At the HSE06 ΔSCF on r²SCAN+rVV10 geometries level, a surface Hf atom (bonded to 7 O, and to Br of the adsorbate; 2.2 Å below the adsorbate-free surface's top heavy atom; one of 2 alike) beside intact adsorbed SiBr4 on surface-hydroxylated m-HfO2(-111) (2.3 OH_t and 2.3 OH_br per nm²) (surface coverage 0.76 nm⁻²) (remark: its lab check passed, but had no case like this; partly dissociated, with a bond stretched by over 18%; at best metastable, as a reacted form is lower; less sure for a transition metal in a compound) shows a core-level Hf 4f7/2 binding-energy shift (relative to the substrate's own line) of 0.16 eV.